First-principles data

At the harmonic transition-state theory on r²SCAN+rVV10//rev-vdW-DF2 level, the reaction Rh(EtCp)(chd)* + O* → Rh(cyclo[CH2CHCHCHCHCH])(EtCp)* + OH* on Rh(111) precovered with 7.6 O per nm² (1.57 nm² cell, chd: 1,3-cyclohexadiene) (remark: the same calculation in rev-vdW-DF2 missed its lab check on clean surfaces' barriers; the energy of spin polarization is rev-vdW-DF2's; the layer rearranges into a lower form than its reference; includes a transfer of charge that depends on the cell, and is probably overstated; the layer has a lower arrangement that the search missed; the search may have missed a lower arrangement of the layer; the slab's lower magnetic state isn't used; may be too fast, as any rise to the separated fragments isn't counted) shows a log10 of the forward rate coefficient in s⁻¹ per surface site at 200 °C, for unit coverages of the reactants of 6.9, a log10 of the forward rate coefficient in s⁻¹ per surface site at 300 °C, for unit coverages of the reactants of 7.9 and a log10 of the forward rate coefficient in s⁻¹ per surface site at 400 °C, for unit coverages of the reactants of 8.6.
At the harmonic transition-state theory on rev-vdW-DF2 level, the reaction Ir(acac)3* + H* → Ir(acac)2* + Hacac* on Ir(100) (Hacac: acetylacetone (enol), acac: acetylacetonate) (remark: this method missed its lab check on barriers; only an estimate, as no saddle converged) shows a log10 of the forward rate coefficient in s⁻¹ per surface site at 200 °C, for unit coverages of the reactants of -11.2, a log10 of the forward rate coefficient in s⁻¹ per surface site at 300 °C, for unit coverages of the reactants of -6.8, a log10 of the forward rate coefficient in s⁻¹ per surface site at 400 °C, for unit coverages of the reactants of -3.7 and a log10 kb (s⁻¹ per site, unit coverages) at 300 °C of -25.3.